Q: What does r²SCAN ΔSCF on r²SCAN+rVV10 geometries give for a surface Ru atom (bonded to 6 Al and 4 Ru, and to P of the adsorbate; level with the adsorbate-free surface's top heavy atom; one of 2 alike) beside reacted PCl3 (split into P (on Al and Ru) and 3 × Cl (on Al and Ru)) on clean RuAl(110) surface (surface concentration Γ = 1.00 nm⁻²) (remark: its lab check passed, but had no case like this; its calibration, in a metal, may not carry over; other products may be lower)?
A: The Ru 3d5/2 binding energy (referenced to the Fermi level, calibrated to one measured line) is 279.03 eV.